rev-vdW-DF2 predicts that Fe$_{2}$GaNi inverse Heusler alloy has a density of states within about 0.4 eV of the Fermi level of 0.708 states/eV per atom, a spin polarisation near the Fermi level of -26.40 % and a largest spin moment on one atom of 2.553 μB.

r2SCAN+rVV10 predicts that BaNiSi(001) surface in #64 (11.3 Å film) has a density of states within about 0.2 eV of the Fermi level of 0.803 states/eV per atom.

BEEF-vdW predicts that BiCaClS$_{2}$(100) surface in #12 (6.6 Å film) has an ionization potential of 5.56 eV.

mBEEF gives a neutral Zr vacancy defect (site 2 of 2) in HfN$_{4}$TaZr$_{2}$ in #156 (32-atom cell, from the pure elements) (remark: doubtful: it includes the strain energy of another functional's geometry) a defect formation energy of 3.27 eV.

DFT (PBEsol) predicts that SnGe in P63/mmc has a volume of 28.6 Å³ per atom.

DFT (r2SCAN) gives CuMn$_{4}$O$_{8}$ in #12 a density of states within about 0.4 eV of the Fermi level of 0.456 states/eV per atom, a spin polarisation near the Fermi level of 25.14 % and a largest spin moment on one atom of 3.196 μB.

DFT (PBEsol) gives O$_{6}$RuTeTl in #149 a volume of 13.5 Å³ per atom.

vdW-DF-C09 predicts that O$_{7}$P$_{2}$Sr$_{2}$ in #12 has a mean electron mass of 0.49 electron masses.